DFT (r2SCAN) predicts that LaO6SbTi (#149) (temperature: 300, carriers: electrons, doping: 19) has a second-best-axis μn at 300 K computed with AMSET of 16 cm2/V·s, a ratio of POP to total scattering rate for electrons in the pristine crystal at T = 300 K of 96 %, a μn from AMSET at 300 K and 10¹⁹ electrons/cm³ of 16 cm2/V·s, a σ (AMSET, ne = 10¹⁹ cm⁻³, T = 300 K) of 25 S/cm and a deformation potential Ξ of the conduction band of 2.4 eV.